Calculated properties

vdW-DF predicts that a neutral Ta vacancy in Ti2TaGe2 in P4/mbm (30-atom cell, from the pure elements) (remark: doubtful: it includes the strain energy of another functional's geometry) has a formation energy of 2.1 eV.

DFT-HSE06 gives Ti substituting for Sc in Heusler ScPd2Sn in Fm-3m (1 in 8) (remark: doubtful: it includes the strain energy of another functional's geometry) a substitution energy of 1.1 eV.

r2SCAN+D3(BJ)-ATM gives the CdGa2HfO6 (11-20) surface in No. 164 (thickness t = 5.1 Å) an electron affinity of 3.5 eV.

DFT-HSE06 predicts that a Br_Se center (site 1 of 3) in ordered Sc2S0.5Se2.5 in No. 12 (1 in every 15 substituted) has a substitution energy of 0.0 eV.